Simulation summary

## Mn2FeCoNi2 (P3m1), +3% shear, axes [11-20] and [1-100]
DFT-r2SCAN results
density of states N(E) averaged over approximately EF ± 0.2 eV: 0.650 states/eV per atom
spin polarization ratio near the Fermi energy: -55.41 %
maximum site-projected spin moment: 3.628 μ_B
strain energy: 2.715 meV/atom
shear stress component: 2.462 GPa